DFT results

We ran LAK on r²SCAN geometries on SiGe (F-43m) with V on 3.12% of the Ge sites (7.3×10²⁰ cm⁻³) (ordered alloy, periodic array of neutral dopants, at the undoped r2SCAN lattice, no spin-orbit coupling) (remark: not checked against measurements) and found that its Bloch character of the unfolded band at the Fermi energy is 70 %, its V character of the band at the Fermi surface is 20 % and its site-projected band weight at the Fermi surface (replaced atom, before doping) is 1.8 %. When heavily Cd-doped InAlP2 (P-4m2) with 3.12% substitution on the In sublattice (3.4×10²⁰ cm⁻³) (ordered alloy, periodic array of neutral dopants, at the undoped r2SCAN lattice, no spin-orbit coupling) is calculated with LAK on r²SCAN geometries (remark: not checked against measurements), the Bloch character of the unfolded band at the Fermi energy is 63 %, the Cd character of the band at the Fermi surface is 5.7 % and the site-projected band weight at the Fermi surface (replaced atom, before doping) is 0.5 %.